DFT results

Within PBEsol on r2SCAN+rVV10 geometries, Mn in place of Ti paired with a vacancy of O at the head-to-tail 90° domain wall on (101) in tetragonal PbTiO3 (charge state 0, defect sites at (0.5, 0.5, 0.5) and (0.5, 0.5, 1) in the non-polar parent cell, 89 Å² of wall per defect) (remark: not checked against measurements) is found to have a binding energy of the defect to the domain wall, positive for attraction of 0.079 eV and a magnitude of the energy change of the defect from one domain to the other of 0.647 eV.
a Si dangling bond (backed by three N) with added H near the interface of Si3N4 on the polar faces of Al0.25Ga0.75N (5.1 Å into the amorphous Si3N4 from interface 2, the N face, (000-1), of Al0.25Ga0.75N against Si3N4) was studied in HSE (remark: one site in one model; a lower structure may be missing; not checked against measurements), where its H binding energy relative to the gas-phase atom (positive when bound, EF midway between the VBM and CBM of Al₀.₂₅Ga₀.₇₅N) equals 4.00 eV and its binding energy relative to an isolated H atom with the Fermi level at the conduction band minimum of Al₀.₂₅Ga₀.₇₅N (positive = bound) equals 3.45 eV.
the third intermediate in the aqueous oxidation of the Ga-As bond of Ga(OH)2(H2O)-AsH2 (a cluster model of GaAs) by HO2⁻ (3 further explicit waters, etchant at 1 mol/L, multistep oxidation; at this point: with the bond whole and a new group other than water on the metal after the oxidant has split) was studied in B3LYP-D4/C-PCM, where its length of the Ga–As bond to the leaving group equals 2.526 Å.
oxygen-vacancy–fluorine complex near the interface of an amorphous ZrO₂ film on amorphous Al₂O₃ (distance from interface 1 into the amorphous Al₂O₃: 0.1 Å) was studied in HSE (remark: one site in one model), where its net magnetic moment (spin only) in charge state +2 equals 1 μB, its d_min of the F atom (bond to Zr, q = +2) equals 2.177 Å, its IAO charge on the fluorine atom (q = +2) equals -0.52 e and its largest local magnetic moment by Hirshfeld analysis, on O, charge state +2 equals 0.67 μB.